A (100) slab of ZrMoGe [Pnma, #62] (thickness t = 14.0 Å) was studied in HSE06 hybrid DFT, where its vacuum work function equals 2.88 eV. Within HSE06 hybrid DFT, a (010) film of Hf2S3 (about 11 Å thick, with Se for the outermost S) is found to have a calculated E_gap of 0.00 eV. Within r2SCAN+D3(BJ), a freestanding sheet of Ta2BSe2 [R-3m, #166] (1-layer-thick film) is found to have a cleavage energy Ecl of 0.53 J m-2. Within r2SCAN meta-GGA, a neutral oxygen vacancy (site 2 of 8) in ordered Mg0.625Zn0.375O [Pm, #6] (supercell of 32 atoms) is found to have an average nearest-neighbor outward relaxation at the defect site of -0.038 Å and a greatest distance moved by any host atom of 0.162 Å. Within r2SCAN meta-GGA, a neutral silicon vacancy (next to 4 Ge) in SnGeSi [I-4m2, #119] (supercell of 30 atoms) is found to have a calculated max. energy gap near EF of 0.341 eV and a calculated HOMO-LUMO gap of 0.000 eV. A freestanding sheet of FeMoO4Cl [P4/nmm, #129] (2-layer slab) was studied in r2SCAN+rVV10 (remark: not the ground state), where its VBM depth below vacuum equals 8.39 eV. Within HSE06 hybrid DFT, a (100) slab of Mg3Hf2TiN6 [C2/m, #12] (thickness t = 13.2 Å) is found to have a VBM depth below vacuum of 4.45 eV. Within r2SCAN meta-GGA, a (100) slab of CsRbCaCl4 [I4mm, #107] (thickness t = 10.6 Å) is found to have a conduction band minimum below the vacuum level of 0.90 eV. Within BLYP, IrPtGe2 [P2_1/m, #11] is found to have a near-Fermi-level density of states (DOS, window half-width ≈ 0.2 eV) of 0.168 states/eV per atom. Within DFT (PBEsol), Pb4GeTe5 [I4] is found to have an enthalpy of formation of -0.30 eV/atom. Within SevenNet-0 (machine-learned potential), a (110) slab of FeCo2Pt3Ni2 [P4mm, #99] (thickness t = 9.4 Å) is found to have a specific surface energy of 1.82 J m-2. Within DFT-LDA, ordered Ta1.5Nb1.5Mo [R-3m, #166] is found to have a near-Fermi-level density of states (DOS, window half-width ≈ 0.4 eV) of 1.128 states/eV per atom. A (001) slab of MnCo4Ge6 [I-42m, #121] (thickness t = 12.8 Å) was studied in DFT-LDA, where its vacuum work function equals 5.20 eV. Mg2BeS2Se [I4mm, #107] was studied in DFT (PBEsol) (remark: doubtful), where its hole effective mass (harmonic mean over directions) equals 0.422 m_0. Indium-site mercury (16-fold site) in In6Al7 [R-3m, #166] (sublattice concentration 1/24) was studied in PET-MAD-S 1.6 (machine-learned potential), where its ΔE_sub equals 0.24 eV. Within r2SCAN+rVV10, ordered InSe0.75S0.25 [P2/m, #10] (remark: doubtful: it includes the strain energy of another functional's geometry) is found to have an enthalpy of formation of -0.67 eV/atom. Within DFT (PBEsol), the (100) surface of CaAg2GeSi [I4mm] (6.4 Å film) is found to have a mean nearest-neighbor separation of 2.579 Å, a distance between the top and bottom atomic planes of the slab of 4.860 Å and a minimum distance between any two atoms of 2.343 Å. Within rMS-RPBEl, a (110) slab of CaYAuAg [F-43m, #216] (thickness t = 7.6 Å) (remark: doubtful: it includes the strain energy of another functional's geometry) is found to have a specific surface energy of 0.78 J m-2. A neutral platinum-on-tellurium antisite defect (site 1 of 2) in ordered PtSe1.2Te0.8 [P-1, #2] (30-atom supercell, elemental reference states) was studied in HSE06 hybrid DFT (remark: doubtful: it includes the strain energy of another functional's geometry), where its ΔEf equals 1.13 eV. A (100) slab of HfGeTe [P4/nmm, #129] (thickness t = 9.6 Å) was studied in SevenNet-l3i5 (machine-learned potential), where its specific surface energy equals 0.96 J m-2. Within rMS-RPBEl, ordered Hg0.5Zn0.5S [I-42d, #122] is found to have a hole effective mass (harmonic mean over directions) of 0.325 m_0. Within optB86b-vdW, a (100) slab of LaNiSiN [P4/nmm, #129] (thickness t = 3.8 Å) (remark: doubtful: it includes the strain energy of another functional's geometry) is found to have a specific surface energy of 1.56 J m-2. Within DFT (PBEsol), a neutral selenium-on-tellurium antisite defect in Rb3NbSeTe3 [R3m, #160] (32-atom supercell, elemental reference states) is found to have a ΔEf of -0.64 eV. Within WC, a (100)-cut slab of Rb2MgHF3 (t_film ≈ 10 Å, surface ∥ parent {100}_tet, Cs replacing the outermost Rb) (remark: doubtful: the pseudopotential, basis or grid may have caused an error) is found to have a calculated E_gap of 4.28 eV. Within DFT (PBEsol), a (010) slab of CuGeNO [Pmc2_1, #26] (thickness t = 13.5 Å) is found to have a VBM depth below vacuum of 5.72 eV. Within r2SCAN+SOC, a (110) slab of Pd5Ag [P4/mmm, #123] (thickness t = 11.7 Å) (remark: doubtful: it includes the strain energy of another functional's geometry) is found to have a specific surface energy of 1.60 J m-2. Within r2SCAN+SOC, a (110) slab of CaPd2Sb [Pnma, #62] (thickness t = 7.8 Å) (remark: doubtful: it includes the strain energy of another functional's geometry) is found to have a specific surface energy of 0.94 J m-2. Within DFT-LDA, a freestanding sheet of ZrTeHI [R3m, #160] (2-layer slab) is found to have a hole effective mass (harmonic mean over directions) of 0.741 m_0. Zinc-site aluminum in Ti2Ir2Co2ZnGa [P-4m2, #115] (sublattice concentration 1/4) was studied in DFT (PBEsol), where its ΔE_sub equals -1.15 eV. A (100) slab of CrAs2 [C2/m, #12] (thickness t = 3.8 Å) was studied in r2SCAN meta-GGA, where its calculated E_gap equals 0.00 eV. Within r2SCAN+D3(BJ), a (110) slab of ZrPdIn2 [P4/mmm, #123] (thickness t = 9.1 Å) is found to have a near-Fermi-level density of states (DOS, window half-width ≈ 0.2 eV) of 0.579 states/eV per atom. A neutral sulfur interstitial in ordered Cd0.875Hg0.125S0.875Se0.125 [R3m, #160] (48-atom supercell, elemental reference states) was studied in DFT-LDA (remark: doubtful: it includes the strain energy of another functional's geometry), where its ΔEf equals 1.01 eV.